Compound, Symmetry, Theory, Saturation magnetization [T], Degree of spin polarisation at the Fermi energy [%]
monoclinic EuO₈P₂Tc, C2/m, r2SCAN meta-GGA, 0.30, 100
tetragonal Cu₄NiPd₃, P4/mmm, r2SCAN meta-GGA, 0.077, -51